Simulation summary

## a-InGaZnO4, O atom (bonded to 1 Ga and 3 Zn at 1.81 to 2.17 Å), defect-free, quenched sample 4
DFT (r2SCAN) results
remark: such values missed their lab check; a learned potential made the glass
quadrupole coupling C_Q of ¹⁷O: 2.28 MHz
field-gradient asymmetry η: 0.52